First-principles data

ThP(100)/Zr₅Si₃(10-10) interface by r2SCAN+rVV10 => work of separation 2.61 J/m², shortest distance across 2.64 Å, contact potential -0.76 eV
C49-TiSi2 on Si(001), with segregated Sr by r2SCAN with HSE06 band edges (remark: this method failed its lab check) => electron barrier 0.09 eV, hole barrier 1.03 eV
F-43m InP(100) on F-43m CuI(100), fit 2 by HSE (remark: not checked against measurements) => valence offset (film less substrate) -0.90 eV, conduction offset (film less substrate) -2.06 eV
Ti₂Cu₃ on top of GaAs(100) by r2SCAN with HSE06 band edges (remark: this method failed its lab check) => electron barrier 0.51 eV, hole barrier 0.72 eV
Bi(0001)/brookite-structured TiO₂(110) interface by r2SCAN+rVV10 => spacing 2.39 Å
PbTiO₃/Ca₀.₅Pb₀.₅Sn₀.₂₅Ti₀.₇₅O₃ heterojunction on LSAT(001) by a dielectric-dependent hybrid + SOC => hole barrier from the first layer into the second -0.039 eV, computed first layer's gap 2.300 eV, computed second layer's gap 2.416 eV
Cu₆Sn₅(001)/Pd₇Se₄(010) interface by r2SCAN+rVV10 => work of separation 2.09 J/m², shortest distance across 2.45 Å, contact potential -0.71 eV
amorphous Nb₀.₆Si₀.₄O₂.₃/GaN insulator-semiconductor interface by dielectric-dependent PBE0 (remark: a learned potential made the glass) => computed insulator gap 6.138 eV